compound & symmetry & case & functional & remark & result \\
\hline
IrPt4Ni7 & P-3m1 & - & DFT (PBEsol) & - & electronic DOS in a window of about ±0.4 eV centered on the Fermi energy 1.481 states/eV per atom; near-EF spin polarization -41.81 %; largest single-site spin moment (m_max) 0.768 μB \\
BaCaZn2Ga2 & P-3m1 & - & r2SCAN+rVV10+SOC & - & electronic DOS in a window of about ±0.4 eV centered on the Fermi energy 0.444 states/eV per atom \\
Rh3Pt13 & Amm2 & - & DFT (r2SCAN) & - & electronic DOS in a window of about ±0.4 eV centered on the Fermi energy 1.542 states/eV per atom \\
IrNi2AgO6 & R3 & Co_Ni (3-fold site), doped with 12.5% cobalt & DFT (r2SCAN) & doubtful & electronic DOS in a window of about ±0.4 eV centered on the Fermi energy 0.583 states/eV per atom; near-EF spin polarization 3.78 %; M_tot per cell 10.18 μB; largest single-site spin moment (m_max) 2.404 μB \\
Hf4Ni3P8 & P-4m2 & Zr_Hf (10-fold site), doped with 25% zirconium & hybrid DFT (HSE06) & - & electronic DOS in a window of about ±0.4 eV centered on the Fermi energy 0.243 states/eV per atom \\
BaRuIn3 & R-3m & Pt_Ru, sublattice concentration 1/7 & DFT (r2SCAN) & - & electronic DOS in a window of about ±0.4 eV centered on the Fermi energy 0.507 states/eV per atom \\
Mo6Cr7 & R-3m & - & DFT (LDA) & - & electronic DOS in a window of about ±0.4 eV centered on the Fermi energy 1.126 states/eV per atom \\
CaLaZnIn & F-43m & Pb substituting for In, 1 in 8 & DFT (PBEsol) & - & electronic DOS in a window of about ±0.4 eV centered on the Fermi energy 0.627 states/eV per atom \\
Sn2CdTeS2 & Cmcm & - & r2SCAN+SOC & - & electronic DOS in a window of about ±0.4 eV centered on the Fermi energy 0.086 states/eV per atom \\
Ti3Cr3CN5 & P3m1 & P_N (site 1 of 5), sublattice concentration 1/20 & r2SCAN+rVV10 & not the ground state & electronic DOS in a window of about ±0.4 eV centered on the Fermi energy 0.363 states/eV per atom; near-EF spin polarization 33.57 %; M_tot per cell 32.47 μB; largest single-site spin moment (m_max) 2.603 μB \\
Sr3Cu9Al2 & C2/m & Zn_Cu (4-fold site), sublattice concentration 1/18 & DFT (PBEsol) & - & electronic DOS in a window of about ±0.4 eV centered on the Fermi energy 0.452 states/eV per atom \\
ZrPt2Ag & I4/mmm & Ir_Pt, sublattice concentration 1/16 & HSE03 & - & electronic DOS in a window of about ±0.4 eV centered on the Fermi energy 0.324 states/eV per atom \\
Mg2VRh5B2 & P4/mbm & - & HSE03 & - & electronic DOS in a window of about ±0.4 eV centered on the Fermi energy 0.274 states/eV per atom; near-EF spin polarization 15.80 %; largest single-site spin moment (m_max) 1.266 μB \\
Mn2Rh3Ge & P-3m1 & - & AM05 & - & electronic DOS in a window of about ±0.4 eV centered on the Fermi energy 0.420 states/eV per atom; near-EF spin polarization 38.60 %; largest single-site spin moment (m_max) 3.587 μB \\
Ba2Ag4SbAs3 & C222 & - & HSE12s & - & electronic DOS in a window of about ±0.4 eV centered on the Fermi energy 0.249 states/eV per atom \\
Sc2RhGa8 & Cmmm & Y_Sc, sublattice concentration 1/6 & BEEF-vdW & - & electronic DOS in a window of about ±0.4 eV centered on the Fermi energy 0.335 states/eV per atom \\
TaNb9C5 & P3m1 & B_C (site 2 of 5), doped with 20% boron & DFT (r2SCAN) & - & electronic DOS in a window of about ±0.4 eV centered on the Fermi energy 0.465 states/eV per atom \\
TiNbFe4 & F-43m & Os_Fe, sublattice concentration 1/16 & DFT (PBEsol) & - & electronic DOS in a window of about ±0.4 eV centered on the Fermi energy 1.292 states/eV per atom; near-EF spin polarization -9.13 %; M_tot per cell 12.2 μB; largest single-site spin moment (m_max) 1.126 μB \\
Ag2In & P-62m & Cd substituting for In (site 1 of 2), 11.1% Cd & OFR2 & doubtful: the k-mesh, or the interpolation on it, may be too coarse & electronic DOS in a window of about ±0.4 eV centered on the Fermi energy 0.257 states/eV per atom \\
MgRh6SiAs3 & P-6m2 & - & hybrid DFT (HSE06) & - & electronic DOS in a window of about ±0.4 eV centered on the Fermi energy 0.318 states/eV per atom; G_VRH 74.81 GPa; E_Hill 200.6 GPa; elastic stiffness c11 333.8 GPa; elastic stiffness c12 150.4 GPa; elastic stiffness c13 162.9 GPa \\
La3Se2S & P-3m1 & neutral Kr_i, supercell size: 24 atoms & DFT (LDA) & - & electronic DOS in a window of about ±0.4 eV centered on the Fermi energy 0.578 states/eV per atom \\
LaAu2Ge2 & I4/mmm & Cd_Au, sublattice concentration 1/10 & DFT (PBEsol) & - & electronic DOS in a window of about ±0.4 eV centered on the Fermi energy 0.279 states/eV per atom \\
Sc6ZnSb2 & P-62m & neutral Sb vacancy, 27-atom cell & MS-B86bl & - & electronic DOS in a window of about ±0.4 eV centered on the Fermi energy 1.262 states/eV per atom \\
In3Bi3Se3S5 & P1 & - & v2-sregTM & - & electronic DOS in a window of about ±0.4 eV centered on the Fermi energy 0.246 states/eV per atom \\